Q: What does DFT-PBEsol give for tetragonal In5Pd (space group P4/mmm) (-0.75% uniaxial deformation along [110])?
A: The volume is 25 Å^3/atom.

Task: estimate the OFR2 result for tetragonal Al5CuPtAg (space group P4mm) (keeping the CoPtCuAl5 lattice).
Answer: N(E) within ~0.2 eV of EF 0.328 states/eV per atom